First-principles data

formula, space group, case, functional, remark, result
ScMn₂Ga₄, I4/mmm, "(101) surface plane, 7.9 Å film", DFT-PBEsol, -, total magnetic moment per atom 0.7 μ_B/atom
CdSnSb₂, I4̄2d, "(110) surface plane, 4.6 Å film", HISS+SOC, -, ionization energy 5.5 eV
Fe₁₀B₄GaGe, I422, -, DFT-PBEsol, -, formation energy per atom -0.3 eV atom⁻¹
KSb₄F₁₃, I4̄, "neutral vacancy on the F sublattice (V_F) (site 4 of 4), 36-atom cell", DFT-HSE06, -, computed width of the largest electronic gap close to E_F 2.342 eV; computed energy gap between occupied and unoccupied states 2.342 eV; total spin moment m_s of the cell 1 μ_B; largest on-site spin moment 0.160 μ_B
Sr₂BiF₂, I4/mmm, "(101) surface plane, 11.6 Å film", r2SCAN+SOC, -, work function φ 1.8 eV
ordered AlAs₀.₅Sb₀.₅, Amm2, "(010) surface plane, 8.1 Å film", DFT-r2SCAN, -, work function φ 4.6 eV
Cs₂NH₅, Cm, "neutral vacancy on the H sublattice (V_H) (site 1 of 4), 32-atom cell", AM05, -, total spin moment m_s of the cell 1 μ_B; largest on-site spin moment 0.229 μ_B
TaRhP, P31m, "neutral Rh on the P site (Rh_P) (9-fold site), 27-atom cell", DFT-PBEsol, "doubtful: the average over energy may be far from the value at the Fermi level itself, and can even change the other way", mean density of states in a window of roughly ±0.4 eV centred on E_F 0.483 states/eV per atom
SrIrIn₂, Cmcm, "(001) surface plane, 12.1 Å film", DFT-PBEsol, -, mean density of states in a window of roughly ±0.2 eV centred on E_F 0.575 states/eV per atom
PuSb, Fm-3m, "(001) surface, 15.3 Å film", optB86b-vdW, -, computed band gap E_g 0.0 eV
LiCrBr4, P2/m, "sheet, 1 layer", rVV10, -, ionization energy 6.3 eV
Y5PdTe4, -, "(110) film, about 13 Å thick (on the ordered crystal's own axes)", SG4, -, computed band gap E_g 0.0 eV
Rb₂NbO₃F, I4mm, "(100) surface plane, 10.0 Å film", DFT-PBEsol, -, EA 3.2 eV
LaPdHg, P31m, "neutral vacancy on the Hg sublattice (V_Hg), 27-atom cell, from the pure elements", DFT-r2SCAN, -, defect formation energy 1.7 eV
InSb, P3m1, "substitutional Sn impurity at the Sb site (Sn_Sb), 1 in 18", DFT (LDA), -, computed energy gap between occupied and unoccupied states 0.000 eV
MgRh₃In₂, P4/mmm, "(110) surface plane, 9.0 Å film", DFT-HSE06, -, mean density of states in a window of roughly ±0.2 eV centred on E_F 0.284 states/eV per atom